Compound	Case	Theory	Remark	Result
transition state of the gas-phase reaction Al(CH3)3 + Si(OH)3(Si(OH)3) → Al(Si(OH)3)(CH3)2 + Si(OH)3(CH3)	singlet path, step 2 of 2; second reactant: a molecular model of an oxygen vacancy, which is an Si-Si bond; surface modeled: silica	ωB97X-D3(BJ)	another of the model's groups binds in the highest saddle, which may lie too low	magnitude of the imaginary frequency 81 cm-1; Al-O distance (additional bond between the two reactants) 1.79 Å; Al-O Mayer bond order (additional bond between the two reactants) 0.86; total Hirshfeld charge on the first reactant's atoms 0.24 e
transition state of the gas-phase ligand exchange Cu(acac)2 + SiH2Cl2 → Cu(acac)Cl + SiH2ClOC(CH3)(CHC(CH3)(O))	doublet path; acac: acetylacetonate	ωB97X-D3(BJ)	-	magnitude of the imaginary frequency 53 cm-1; O-Si distance (additional bond between the two reactants) 1.99 Å; O-Si Mayer bond order (additional bond between the two reactants) 0.46; total Hirshfeld charge on the first reactant's atoms 0.43 e; net spin population on the first reactant's atoms 0.95